| Compound | Space group | Method | Remark | Energy of mixing ΔE_mix (reference states: PbO and MgO, both in space group P4/nmm) [meV atom⁻¹] |
|---|---|---|---|---|
| PbMg3O4 | I4mm, tetragonal | LDA | doubtful: the cell and its end members may not have kept one structure | 26.39 |